Computed values

ordered AlP0.4As0.2Sb0.4 (Cm) was studied in PET-OMAD-S (machine-learned potential), where its arithmetic mean of the Voigt and Reuss shear moduli equals 34.78 GPa, its E_Hill equals 88.58 GPa, its Γ-point frequency of the computational cell's topmost phonon branch equals 414.1 cm^-1, its ΔE relative to the Imm2 configuration equals -7.590 meV atom⁻¹, its VRH Poisson's ratio equals 0.274 and its theoretical Vickers hardness (Hv, empirical model) equals 5.251 GPa.

Within r2SCAN meta-GGA, MnGe2 (I4/mmm) (remark: doubtful) is found to have an arithmetic mean of the Voigt and Reuss shear moduli of 40.60 GPa, an E_Hill of 93.83 GPa, an elastic stiffness coefficient c11 of 71.20 GPa, an elastic stiffness coefficient c12 of 21.64 GPa, an elastic stiffness coefficient c13 of 27.59 GPa and an elastic stiffness coefficient c33 of 130.0 GPa.

Within vdW-DF2, HfNAt (Pmmn) is found to have an arithmetic mean of the Voigt and Reuss shear moduli of 22.38 GPa, an E_Hill of 55.58 GPa and a VRH Poisson's ratio of 0.242.

Within PET-OMat-S (machine-learned potential), Rh8Cu (I4/mmm) is found to have an arithmetic mean of the Voigt and Reuss shear moduli of 116.4 GPa, an E_Hill of 298.1 GPa, an elastic stiffness coefficient c11 of 395.6 GPa, an elastic stiffness coefficient c12 of 115.0 GPa, an elastic stiffness coefficient c13 of 166.3 GPa and an elastic stiffness coefficient c33 of 346.1 GPa.

Within r2SCAN meta-GGA, Mg5VO6 (C2/m) is found to have an arithmetic mean of the Voigt and Reuss shear moduli of 131.0 GPa, an E_Hill of 314.5 GPa, a largest local magnetic moment (spin contribution) of 2.610 μB, a VRH Poisson's ratio of 0.200, a speed of sound (longitudinal, polycrystalline) of 9.399 km s⁻¹ and a speed of sound (shear waves, polycrystal) of 5.756 km s⁻¹.

Within MACE-MPA-0 (machine-learned potential), ScMn2Ge4 (I4/mmm) (remark: doubtful: the cell is unstable against strain in DFT) is found to have an arithmetic mean of the Voigt and Reuss shear moduli of 16.41 GPa, an E_Hill of 46.03 GPa, an elastic stiffness coefficient c11 of 116.5 GPa, an elastic stiffness coefficient c12 of 93.96 GPa, an elastic stiffness coefficient c13 of 30.18 GPa and an elastic stiffness coefficient c33 of 167.6 GPa.

V5RuGe2 (P-4m2) was studied in MACE-MPA-0 (machine-learned potential), where its arithmetic mean of the Voigt and Reuss shear moduli equals 84.08 GPa, its E_Hill equals 218.2 GPa, its elastic stiffness coefficient c11 equals 307.0 GPa, its elastic stiffness coefficient c12 equals 127.5 GPa, its elastic stiffness coefficient c13 equals 109.2 GPa and its elastic stiffness coefficient c33 equals 314.2 GPa.

Within SevenNet-l3i5 (machine-learned potential), AlCuF6 (R-3) is found to have an arithmetic mean of the Voigt and Reuss shear moduli of 41.93 GPa, an E_Hill of 92.31 GPa, an elastic stiffness coefficient c11 of 78.58 GPa, an elastic stiffness coefficient c12 of -10.16 GPa, an elastic stiffness coefficient c13 of 31.38 GPa and an elastic stiffness coefficient c33 of 124.1 GPa.

C10Br8 (P2_1/c) was studied in SevenNet-0+D3(BJ) (machine-learned potential), where its arithmetic mean of the Voigt and Reuss shear moduli equals 3.90 GPa, its E_Hill equals 10.32 GPa and its VRH Poisson's ratio equals 0.323.

Within PET-OMat-S (machine-learned potential), La3CoGa5 (P-62m) is found to have an arithmetic mean of the Voigt and Reuss shear moduli of 30.53 GPa, an E_Hill of 78.80 GPa, an elastic stiffness coefficient c11 of 83.94 GPa, an elastic stiffness coefficient c12 of 45.87 GPa, an elastic stiffness coefficient c13 of 50.03 GPa and an elastic stiffness coefficient c33 of 111.2 GPa.

Mo2Ir3Zn (P4/mmm) was studied in MACE-MPA-0 (machine-learned potential), where its arithmetic mean of the Voigt and Reuss shear moduli equals 143.5 GPa, its E_Hill equals 366.6 GPa, its elastic stiffness coefficient c11 equals 541.1 GPa, its elastic stiffness coefficient c12 equals 119.6 GPa, its elastic stiffness coefficient c13 equals 209.0 GPa and its elastic stiffness coefficient c33 equals 338.8 GPa.

Within MACE-MPA-0 (machine-learned potential), YSc2AlC (P4/mmm) is found to have an arithmetic mean of the Voigt and Reuss shear moduli of 74.61 GPa, an E_Hill of 176.0 GPa, an elastic stiffness coefficient c11 of 184.3 GPa, an elastic stiffness coefficient c12 of 54.94 GPa, an elastic stiffness coefficient c13 of 39.24 GPa and an elastic stiffness coefficient c33 of 187.8 GPa.